We ran RPBE on Ag diffusion along the (11-21)[1-100] symmetric tilt grain boundary in hcp Ru (remark: the same calculation in r2SCAN missed its lab check) and found that its migration energy of the Ag–vacancy pair on Ru sites along [1$\bar{1}$00] is 1.60 eV and its migration energy of the Ag–vacancy pair on Ru sites along [11$\bar{2}$$\bar{6}$] is 1.63 eV.